First-principles data

## ZnO(10-10) (wurtzite, clean surface), surface Zn atom (bonded to 3 O, and to N of the adsorbate; 0.1 Å above the adsorbate-free surface's top heavy atom) beside the adsorbed product of the step SiH3* → SiH2* + H* (earlier: SiH3(NiPr2) dissociates at its bond to NiPr2), surface coverage 0.75 nm⁻²
PBEsol ΔSCF on r2SCAN+rVV10 geometries results
remark: its lab check passed, but had no case like this; the product may have lower forms
Zn 2p3/2 CLS relative to the substrate component: -0.09 eV